We ran r²SCAN+rVV10 on a neutral Mg atom on Ga's site in bare c(4×4)β-reconstructed GaAs(001) surface (1.28 nm² slab cell) (remark: this method missed its lab check; may include the trapping of the dopant's carrier) and found that its segregation energy from the ninth to the third atomic layer (negative if favourable) is -0.48 eV, its ΔE_seg, 9th → 5th atomic layer (< 0 if favourable) is -0.08 eV and its subsurface segregation energy from the ninth to the seventh atomic plane (negative if favourable) is -0.03 eV. We ran rev-vdW-DF2//r²SCAN+rVV10 on a neutral O atom on P's site in H-terminated InP(001)-(2×2) (one H adsorbed on each dimer, 1.39 nm² slab cell) (remark: r2SCAN+rVV10 missed its lab check) and found that its segregation energy from the ninth to the third atomic layer (negative if favourable) is -0.54 eV, its ΔE_seg, 9th → 5th atomic layer (< 0 if favourable) is -0.07 eV and its subsurface segregation energy from the ninth to the seventh atomic plane (negative if favourable) is -0.09 eV.